Computed values

Co3Si, (100) film, about 8 Å thick, with Ni for the outermost Co / DFT-PBEsol / electron work function: 5.08 eV
tetragonal zirconium titanate (ZrTiO4) (space group P-42_1m), (100) slab, 11.8 Å thick film / OFR2 / ionisation energy: 7.22 eV